First-principles data

When a neutral Si interstitial in SrCaZn2Si2 (P-3m1) (24-atom cell) is calculated with OFR2, the density of states within about 0.4 eV of the Fermi energy is 0.335 states/eV per atom.
When Ge substituting for As (next to 3 Mo and 1 Nb) in MoNbAs3 (C2/m) (1 in 18) is calculated with r2SCAN+SOC, the density of states within about 0.4 eV of the Fermi energy is 0.444 states/eV per atom.